Calculated properties

Crystal; Space group; System; Theory; Remark; Result
Sb2STe2; No. 166; ultrathin sheet, 1 monolayer; HISS; -; theoretical band gap 1.34 eV
LaPd5Ag2; I4/mmm; (100) surface, 10.4 Å film; r²SCAN; doubtful; density of states within about 0.2 eV of the Fermi level 0.281 states/eV per atom
CoRu3Y2Si4; No. 115; neutral V_Ru defect (site 2 of 3), simulation box of 30 atoms; r²SCAN; -; density of states within about 0.4 eV of the Fermi level 0.451 states/eV per atom
BeCdSe2; P-4m2; neutral Cd vacancy, 32-atom cell; HSE03; -; "theoretical widest gap near the Fermi level 1.659 eV; theoretical gap between filled and empty levels 0.378 eV; net spin moment of the cell 2 μB; largest spin moment on one atom 0.254 μB"
SnGe3; No. 122; -; r²SCAN; -; density of states within about 0.2 eV of the Fermi level 0.007 states/eV per atom
NiRh3B2; No. 12; -; r²SCAN; -; "lattice constant a 11.97 Å; lattice constant b 3.262 Å; lattice constant c 7.525 Å"
WMoGe4; Cmmm; -; GGA-PBEsol; -; density of states within about 0.2 eV of the Fermi level 0.264 states/eV per atom
Hg5SeTe4; I-4; -; PET-OMAD-S (machine-learned potential); -; formation energy -0.14 eV per atom
LaRu; P63/mmc; (11-20) surface, 7.3 Å film; rev-vdW-DF2; -; work function 3.43 eV
TaRh5Ga4; P4/mmm; (110) surface, 4.1 Å film; GGA-PBEsol; -; density of states within about 0.2 eV of the Fermi level 0.561 states/eV per atom
W5As4; I4/m; -; HSE; -; theoretical band gap 0.00 eV
LaCaSe2; No. 123; K_La defect, x_K = 6.25%; r²SCAN; -; "lattice constant a 4.272 Å; lattice constant c 6.054 Å; mean distance from the doped site to its 6 nearest neighbours 3.083 Å; change in volume per atom 0.495 %"
Ge5Si2; Cm; As substituting for Si (site 3 of 4), 1 in 12; HSE; -; "theoretical widest gap near the Fermi level 0.652 eV; theoretical gap between filled and empty levels 0.000 eV"
Hf2STe3; No. 12; ultrathin sheet, 3-layer stack; HSE12; -; ionization potential 5.01 eV
Ga3PdRh2Sc3; No. 157; neutral Sc_Rh defect, simulation box of 27 atoms; r²SCAN; -; density of states within about 0.4 eV of the Fermi level 0.601 states/eV per atom
Cd4BeTe5; No. 44; -; SevenNet-l3i5 (machine-learned potential); -; formation energy -0.43 eV per atom